| crystal | case | functional | remark | log10 of the equilibrium constant at 25 °C |
|---|---|---|---|---|
| the aqueous equilibrium [WO3(OH)]⁻ + C6H5NO2 ⇌ [WO2(C6H4NO2)(OH)2]⁻ | ligand, in any protonation state: picolinate | PBE0-D3(BJ)/SMD//B3LYP-D4 with 12 explicit outer waters | not checked against measurements, and ωB97M-V/SMD's mean absolute error on binding constants is 2.5 log units | 1.0 |
| [TiO(H2O)5]^2+ + C6H6O <=> [Ti(C6H5O)(OH)(H2O)4]^2+ + H2O (aqueous) | ligand, in any protonation state: phenolate | r²SCAN-D4/SMD//B3LYP-D4 with 12 explicit outer waters | not checked against measurements, and ωB97M-V/SMD's mean absolute error on binding constants is 2.5 log units | 5.0 |